We ran r²SCAN+rVV10//rev-vdW-DF2 on SiCl3F adsorbed on Si/Ti-terminated C54-TiSi2(131) (axes a < b < c) (remark: the same calculation in rev-vdW-DF2 missed its lab check on binding energies) and found that its ΔG_ads (harmonic approximation, 200 °C, 10 Pa) is 0.44 eV, its ΔG_ads (harmonic approximation, 300 °C, 10 Pa) is 0.68 eV and its ΔG_ads (harmonic approximation, 400 °C, 10 Pa) is 0.92 eV.
When Al(CH3CH(CH2)CH3)2(acac) adsorbed on Al-terminated NiAl(100) (acac: acetylacetonate) is calculated with optB88-vdW//rev-vdW-DF2 (remark: the same calculation in rev-vdW-DF2 missed its lab check on binding energies), the ΔG_ads (harmonic approximation, 200 °C, 10 Pa) is -1.99 eV, the ΔG_ads (harmonic approximation, 300 °C, 10 Pa) is -1.64 eV and the ΔG_ads (harmonic approximation, 400 °C, 10 Pa) is -1.29 eV.
We ran r²SCAN+rVV10//rev-vdW-DF2 on AlH2(CH3) adsorbed on Al/Cu-terminated θ-CuAl2(101) (remark: the same calculation in rev-vdW-DF2 missed its lab check on binding energies) and found that its ΔG_ads (harmonic approximation, 200 °C, 10 Pa) is -0.53 eV, its ΔG_ads (harmonic approximation, 300 °C, 10 Pa) is -0.27 eV and its ΔG_ads (harmonic approximation, 400 °C, 10 Pa) is -0.01 eV.
We ran optB88-vdW//rev-vdW-DF2 on cyclo[C(CO)CHCHCHCH](ads) on Ir(100) (remark: the same calculation in rev-vdW-DF2 missed its lab check on binding energies) and found that its ΔG_ads (harmonic approximation, 200 °C, 10 Pa) is -2.46 eV, its ΔG_ads (harmonic approximation, 300 °C, 10 Pa) is -2.16 eV and its ΔG_ads (harmonic approximation, 400 °C, 10 Pa) is -1.87 eV.
When adsorbed N(CH₃)₃ on the Al-terminated ZrAl₃(110) slab in the D0₂₃ structure is calculated with optB88-vdW//rev-vdW-DF2 (remark: the same calculation in rev-vdW-DF2 missed its lab check on binding energies), the ΔG_ads (harmonic approximation, 200 °C, 10 Pa) is 0.08 eV, the ΔG_ads (harmonic approximation, 300 °C, 10 Pa) is 0.33 eV and the ΔG_ads (harmonic approximation, 400 °C, 10 Pa) is 0.57 eV.
When CH₃CH₂OH on the (111) surface of platinum is calculated with r²SCAN+rVV10//rev-vdW-DF2 (remark: the same calculation in rev-vdW-DF2 missed its lab check on binding energies), the ΔG_ads (harmonic approximation, 200 °C, 10 Pa) is 0.33 eV, the ΔG_ads (harmonic approximation, 300 °C, 10 Pa) is 0.57 eV and the ΔG_ads (harmonic approximation, 400 °C, 10 Pa) is 0.80 eV.
When CO* on Si/Ti-terminated Ti₅Si₃(0001) is calculated with optB88-vdW//rev-vdW-DF2 (remark: the same calculation in rev-vdW-DF2 missed its lab check on binding energies; the program warned about an electronic state), the ΔG_ads (harmonic approximation, 200 °C, 10 Pa) is -1.31 eV, the ΔG_ads (harmonic approximation, 300 °C, 10 Pa) is -1.06 eV and the ΔG_ads (harmonic approximation, 400 °C, 10 Pa) is -0.81 eV.
When adsorbed cyclo[C(CHCH₃)CHCHCHCH] on the Al-terminated Ni₂Al₃(10-11) surface is calculated with rev-vdW-DF2 (remark: this method missed its lab check on binding energies), the ΔG_ads (harmonic approximation, 200 °C, 10 Pa) is -1.46 eV, the ΔG_ads (harmonic approximation, 300 °C, 10 Pa) is -1.17 eV and the ΔG_ads (harmonic approximation, 400 °C, 10 Pa) is -0.89 eV.